Simulation summary

Compound & Space group & System & Functional & net magnetic moment μ [μ_B/atom] \\
\hline
Gd$_2$B$_3$C$_2$ & Cmmm & uniaxial strain ∥ [001]: +1.5%, transverse dimensions constant & HSEsol & 2.1 \\